DFT results

Crystal; Theory; Remark; Single-path rate of place exchange between adatom and surface atom at 25 °C [s⁻¹]; Single-path rate of place exchange between adatom and surface atom at 100 °C [s⁻¹]; Single-path rate of place exchange between adatom and surface atom at 250 °C [s⁻¹]; Single-path rate of place exchange between adatom and surface atom at 400 °C [s⁻¹]
a single Co adatom on Cu(100) with Ga in a quarter of its top layer; transition-state theory on RPBE with r²SCAN+rVV10's prefactor; "not checked against measurements; the added element's arrangement is assumed; the prefactor is assumed, and may be tenfold off"; 280000; 7.6e+06; 3.3e+08; 2.6e+09